Computed values

We ran RPBE + transition-state theory with r²SCAN vibrations on NiSi (Pnma) (0.2 at.% excess Ni) (remark: the same calculation in r2SCAN missed its lab check on diffusion in compounds; a lower path may exist) and found that its Arrhenius activation energy of the c-axis mass-transport diffusion coefficient of Si (not the tracer coefficient) at 300 °C is 1.91 eV, its log10 D_Si (cm²/s) at 100 °C, ∥ c, net transport, not tracer is -28.0, its log10 D_Si (cm²/s) at 300 °C, ∥ c, net transport, not tracer is -19.0 and its log10 D_Si (cm²/s) at 400 °C, ∥ c, net transport, not tracer is -16.5. We ran r²SCAN ΔSCF on r²SCAN+rVV10 geometries on a Cl atom (in Cl3Si; bonded to Si; one of 2 alike) of reacted SiCl4 (split into Cl3Si (on N and Si) and Cl (on Si)) on bare (0001) β-Si3N4 (adsorbed at a surface density of 0.67 × 10¹⁴ per cm²) (remark: its lab check passed, but had no case like this; the surface is metastable, as it has a lower form; other products may be lower) and found that its chlorine 2p3/2 ionisation energy referred to the adsorbate-free surface's vacuum level after calibration against a single measured line is 205.63 eV. When the gas-phase dissociative ionization e⁻ + n-Si4H10 → SiH3SiHSiH2SiH3 + H⁺ + 2 e⁻ (parent molecule: tetrasilane) is calculated with PBE0-D3(BJ)//ωB97X-D3(BJ) (remark: not checked against measurements), the 0 K thermochemical limit for the reaction is 17.09 eV. When the gas-phase dissociation ReMe4⁺ → ReMe3 + CH3⁺ is calculated with ωB97M-V//ωB97X-D3(BJ) (remark: not checked against measurements), the dissociation energy D_0 is 6.23 eV. We ran HSE06 on r²SCAN geometries on an O atom (neighbours Ga at 1.82 Å (which has 4 O), Zn at 1.92 Å (2 O), In at 2.07 Å (5 O); 3.2 Å from the defect) at an O vacancy (charge +1; the missing O was bonded to 1 Ga and 3 Zn; nearest metals Zn at 1.7 Å, Zn at 1.7 Å, Zn at 2.5 Å, Ga at 2.8 Å and Zn at 3.1 Å) in non-crystalline In–Ga–Zn oxide with [In]:[Ga]:[Zn] = 1:3:6 (remark: a learned potential made the glass; this form is never the stable one in HSE06) and found that its atomic s spin population ρs in the PAW sphere is 0.006 electrons and its spin-up minus spin-down p occupancy of the atom's PAW sphere is 0.036 electrons. We ran r²SCAN+rVV10 on the reconstructed fluorinated rutile TiO2(110) surface with terminal and bridging F, after adsorption of 7.0 HF/nm² (surface unit cell of 1.15 nm²) (remark: a rebuilt layer, which a real surface needn't reach; sensitive to the slab's thickness) and found that its mean Bader charge before modification of surface O bonded to 1 H of the added atoms is -1.11 e, its mean net atomic charge (Bader) after modification, surface O with 1 added H neighbours is -1.24 e, its mean O–Ti back-bond length before modification, for back bonds that stay intact, surface O bonded to 1 of the added H is 1.891 angstrom and its average length of the unbroken O–Ti back bonds after surface modification, for surface O atoms with 1 added H attached is 2.006 angstrom. We ran r2SCAN on an In atom (neighbours O at 2.06, 2.13, 2.14, 2.19 and 2.24 Å; nearest metal Zn at 2.99 Å; 4.34 Å from the defect) at an O vacancy holding two H (charge +1; as two H on metals; the missing O was bonded to 1 In, 1 Ga and 2 Zn; nearest metals In at 1.8 Å, Zn at 2.2 Å, Zn at 2.2 Å, Ga at 2.3 Å and Zn at 3.5 Å) in non-crystalline In–Ga–Zn oxide with [In]:[Ga]:[Zn] = 2:1:1 (remark: a learned potential made the glass; the structure isn't a minimum in HSE06; this form is never the stable one in HSE06) and found that its atomic s spin population ρs in the PAW sphere is -0.001 electrons, its spin-up minus spin-down p occupancy of the atom's PAW sphere is 0.000 electrons and its d-projected spin population within the atomic PAW sphere is 0.001 electrons. When the reaction Ru(Me-amd)(CO)* → Ru(Me-amd)* + CO* on Ru(10-15) (Me-amd: N,N'-dimethylacetamidinate) is calculated with harmonic transition-state theory on optB88-vdW//rev-vdW-DF2 (remark: the same calculation in rev-vdW-DF2 missed its lab check on barriers), the log10 k_fwd (s⁻¹) at 200 °C is 11.9, the log10 k_fwd (s⁻¹) at 300 °C is 12.1, the log10 k_fwd (s⁻¹) at 400 °C is 12.2 and the log10 of the reverse reaction rate per site in s⁻¹ at unit coverages and 300 °C is 11.7. When an O atom (bonded to 1 Ga and 2 Zn; 3.16 Å from the defect) at interstitial H (charge -1; as a hydroxyl; nearest metals Zn at 2.3 Å, Zn at 2.6 Å, In at 2.9 Å, In at 3.0 Å and In at 3.3 Å) in amorphous InGaZnO4 with a low mass density of 5.24 g cm⁻³ is calculated with HSE06 on r²SCAN geometries (remark: such values missed their lab check; a learned potential made the glass; metals trap two of the electrons, and in HSE06 such forms are almost never as stable as charge +1), the C_Q(¹⁷O) is 4.27 MHz. When a Zn atom (neighbours O at 1.96, 2.09, 2.22 and 2.29 Å; H at 1.68 Å; nearest metal Zn at 2.70 Å; 1.68 Å from the defect) at interstitial H (charge -1; as H on metal; nearest metals Zn at 1.7 Å, Zn at 1.8 Å, Zn at 1.9 Å, In at 3.3 Å and In at 3.3 Å) in non-crystalline In–Ga–Zn oxide with [In]:[Ga]:[Zn] = 5:1:3 is calculated with HSE06 on r²SCAN geometries (remark: such values missed their lab check; a learned potential made the glass; usually not the lowest form at this charge), the ⁶⁷Zn quadrupolar coupling constant C_Q is 33.4 MHz and the ηQ is 0.67. We ran HSE06 on r²SCAN geometries on an O atom (bonded to 2 In and 2 Zn at 1.97 to 2.23 Å) in amorphous In-Zn oxide (In:Zn = 1:1) (defect-free, quenched sample 3) (remark: such values missed their lab check; a learned potential made the glass) and found that its C_Q(¹⁷O) is -1.92 MHz. We ran HSE06 on the complex formed by platinum at a substitutional site and interstitial hydrogen in Si (charge 0, spin 1/2, about Cs symmetry, nucleus: Si with 4 Si at 2.33 to 2.36 Å, 3.91 Å from the atom with the most spin, mean of 2 alike) and found that its net spin within the atom's Voronoi cell is 0.037 electrons, its s contribution to the site's PAW-sphere spin magnetisation is 0.002 electrons, its site-projected net spin of p character (PAW sphere) is 0.010 electrons and its d-orbital spin population in the atom's PAW sphere is 0.003 electrons. We ran B3LYP-D4/C-PCM with no outer waters on aqueous [Fe(CN)4(H2O)2]⁻ (octahedral, doublet, ligand bound by 4 C; ligand, in any protonation state: cyanide) and found that its highest harmonic frequency is 3811 cm⁻¹. We ran PBE0-D3(BJ)//ωB97X-D3(BJ) on the gas-phase dissociative ionization e⁻ + SnH3(SiMe3) → SnH2(SiMe3) + H⁺ + 2 e⁻ (remark: not checked against measurements) and found that its 0 K thermochemical limit for the reaction is 16.64 eV. When iodine transfer from adsorbed HfI2 to the Si-terminated HfSi(210) surface (b < c < a setting) to form adsorbed HfI is calculated with RPBE//rev-vdW-DF2 (remark: this method puts whole depositions too far uphill), the reaction energy with each species adsorbed separately is 0.95 eV. When gaseous WO3 is calculated with ωB97X-D3(BJ), the dipole moment is 5.79 D. We ran HSE06-D3(BJ)//r²SCAN+rVV10 on MoF6 adsorbed on a full inhibitor layer of (dimethylamino)trimethylsilane (bound by SiMe3(NMe2) + H* → SiC3H9* + C2H7N; 2.7 per nm²) on a-Al2O3 (7.2 OH/nm²) (1.11 nm² surface unit cell) (remark: not checked against measurements; one patch of a glass that a learned potential made; the slab has a lower form) and found that its molecular adsorption energy (negative if bound) is -0.50 eV. We ran PBEsol on Ni3Si (Pm-3m) (remark: not checked against measurements) and found that its areal ballistic conductance for transport normal to the (001) plane is 0.258 ×10¹⁵ S/m², its areal ballistic conductance for transport normal to the (110) plane is 0.290 ×10¹⁵ S/m², its areal ballistic conductance for transport normal to the (111) plane is 0.294 ×10¹⁵ S/m² and its ⟨G/A⟩ in the ballistic limit, averaged over all plane normals is 0.285 ×10¹⁵ S/m². We ran RPBE//r²SCAN+rVV10 on the etch step (*O)2SiF2 + HCl(g) + H2O(g) → (*O)SiClF2 + *OH + H2O(g) (HCl breaking the Si-O back bond, with H2O as the proton's relay) on α-quartz SiO2(0001) slab at a geminal hydroxyl coverage of 9.7 OH/nm² (1.44 nm² supercell) (remark: r2SCAN+rVV10 missed its lab check on barriers; a higher saddle may lie on the way; the saddle covers only a later part of the step) and found that its ΔE‡ measured from the separated reactants is 1.78 eV. When the product complex for the gas-phase ligand-exchange reaction MoF5 + BH3 → MoHF4 + BH2F (doublet state) is calculated with ωB97X-D3(BJ), the B–F distance (bond formed in the reaction) is 1.50 angstrom and the B-F MBO (bond formed on reaction) is 0.68. We ran r²SCAN ΔSCF on r²SCAN+rVV10 geometries on an N atom (bonded to 2 C and Hf, and to Rh of the surface; one of 3 alike) of intact adsorbed Hf(NMe2)4 on clean Rh(111) (adsorbed at a surface density of 1.01 × 10¹⁴ per cm²) (remark: not checked against measurements) and found that its binding-energy shift ΔEB of the N 1s level from that of N bound to 2 C and Hf in gaseous Hf[N(CH3)2]4 after addition of the adsorbate-free surface's work function φ is 0.73 eV, its initial-state N 1s CLS (ref.: N bonded to 2 C and Hf in gas-phase TDMAHf, work function Φ of the adsorbate-free surface added) is 3.10 eV and its final-state (screening) part of the N 1s shift (relative to N bonded to 2 C and Hf in gaseous Hf(NMe2)4, after adding the adsorbate-free surface's work function) is -2.37 eV. We ran PBEsol (partly with r²SCAN force constants) + T-matrix and Boltzmann transport on a cobalt-for-gallium substitution in GaAs (defect density 1e20 cm-3, -1 charge state, 3 unpaired spins, electron-phonon scattering not included) (remark: the same calculation in r2SCAN missed its lab check on dopants that give free carriers; leaves out scattering by the defect's spin or reorientation; the change in the bonds probably reaches beyond the atoms calculated) and found that its mean phonon-defect scattering rate at 0.5 THz (mass perturbation only) is 0.00033 ns⁻¹, its mean phonon-defect scattering rate at 1 THz (mass perturbation only) is 0.0067 ns⁻¹, its mean phonon-defect scattering rate at 1.5 THz (mass perturbation only) is 0.062 ns⁻¹, its mean phonon-defect scattering rate at 2 THz (mass perturbation only) is 0.51 ns⁻¹, its mean phonon-defect scattering rate at 3 THz (mass perturbation only) is 1.4 ns⁻¹ and its mean phonon-defect scattering rate at 4 THz (mass perturbation only) is 0.21 ns⁻¹. We ran PBEsol on rescaled r²SCAN geometries on (111) cleavage with Ge replacing Cu atoms at the fracture plane in Cu (Fm-3m) (1 Ge per 4 primitive in-plane unit cells (planar density 4.52 × 10¹⁴ cm⁻²), electrically neutral cell, fracture plane between layers initially 2.06 Å apart) (remark: not checked against measurements) and found that its Griffith work of fracture after relaxation (both fracture surfaces together) is 2.70 J/m2. We ran r²SCAN-D4/SMD//B3LYP-D4 with no outer waters on the aqueous conversion of [RuF(OH)3(H2O)2] (octahedral, triplet) to [RuF(OH)3(H2O)] (trigonal bipyramidal, singlet) (H₂O(l) used to balance the equation) (remark: not checked against measurements) and found that its ΔG⦵ at 25 °C is 20.8 kJ/mol. We ran scalar-relativistic MP2 on a neutral Ru atom interacting with a neutral W atom in vacuum (most stable electronic state found, E = 0 for the dissociated atoms) (remark: not checked against measurements; lacks spin-orbit coupling, which matters here; less sure, as one determinant describes the pair poorly) and found that its E_int at R = 1.1 Å is 127.1 eV. When N(CH3)3 adsorbed on Co(0001) is calculated with rev-vdW-DF2 (remark: this method missed its lab check), the binding energy to the surface (negative if bound) is -1.01 eV and the formation energy relative to CH4(g), NH3(g) and H2(g) is 1.61 eV. When SiClN(CH3)2* on the Si-terminated RhSi(011) surface (MnP structure type, axes b < a < c) is calculated with optB88-vdW//rev-vdW-DF2 (remark: the same calculation in rev-vdW-DF2 missed its lab check), the formation energy, gas references CH4, NH3, SiH4, HCl and H2 is -1.42 eV. When β-Ga2O3:Hf (C2/m) with [Hf] = 1.6×10²¹ cm⁻³ (4.17% of the Ga sites) (ordered array of neutral impurities, 6 nearest-neighbor O, pure host's r2SCAN lattice, local symmetry Cs, spin-orbit coupling neglected) is calculated with r2SCAN (remark: not checked against measurements), the VBM energy of the doped crystal relative to the pristine VBM, after alignment at the host cores is -0.066 eV, the Bloch spectral weight of the VB edge is 94 %, the hafnium character of the valence band edge is 0.0 %, the doping-induced conduction band edge shift (aligned at the host cores) is 0.044 eV, the unfolded spectral weight of the conduction band minimum is 97 % and the percentage contribution of hafnium to the conduction band minimum (CBM) is 1.1 %. We ran ωB97M-V//ωB97X-D3(BJ) on the gas-phase dissociation ZrCl(OMe)2⁺ → ZrCl(OMe) + OCH3⁺ (rearranged) (remark: not checked against measurements; a ground state's spin is unsure) and found that its dissociation energy D_0 is 5.90 eV. We ran DD-RSH-CAM on a hydrogen-for-oxygen substitution in HfO2 (P42/nmc) (remark: this charge state isn't settled) and found that its distance between H and its nearest neighbor Hf in the -5 charge state is 1.93 angstrom and its distance of the H atom from the lattice site, charge -5 is 1.24 angstrom. We ran a collision-limit estimate on ωB97M-V//PBE0-D3(BJ) on the gas-phase reaction SeH(SiH3) → SeH + SiH3 (remark: not checked against measurements) and found that its log10 k∞ (s⁻¹), upper bound, 200 °C is -17.9, its log10 k∞ (s⁻¹), upper bound, 300 °C is -11.9 and its log10 k∞ (s⁻¹), upper bound, 400 °C is -7.6. When CH3F_ads on iridium (211) is calculated with rev-vdW-DF2, the change in zero-point energy upon adsorption is 0.03 eV, the net Bader charge of the adsorbate is 0.00 e, the ΔΦ upon adsorption (1 adsorbate per 1.09 nm²) is -0.48 eV and the highest harmonic vibrational frequency of the adsorbate is 3067 cm⁻¹.